Q: What does DFT-PBEsol give for monoclinic Al3Sc2Si2 (space group C2/m)?
A: The D(E) averaged from about 0.4 eV below to about 0.4 eV above E_F is 0.309 states/eV per atom, the VRH shear modulus G is 76.01 GPa, the Hill Young's modulus E_H is 182.3 GPa, the Γ-point frequency of the computational cell's topmost phonon branch is 449.2 1/cm, the Poisson's ratio (Voigt–Reuss–Hill average) is 0.199 and the longitudinal wave velocity of the polycrystalline aggregate is 7.916 km/s.